DFT results

| Compound | Space group | experiment | Theory | Result |
|---|---|---|---|---|
| Ti8O5N3F8 | P4/mmm | - | DFT-r2SCAN | net spin moment 0.00 Bohr magnetons per atom |
| trigonal Cu₁₅Zn₈GeS₂₄ | No. 156 | - | DFT-r2SCAN | ΔH_f -0.52 eV atom⁻¹ |
| monoclinic hafnium dioxide | No. 12 | HfO2 (phase not stated): static permittivity = 25 (298 K) | PBE0 | static k value 11.8 |
| trigonal TiW₂C₃ | No. 164 | - | DFT-r2SCAN | bulk modulus B 339 GPa |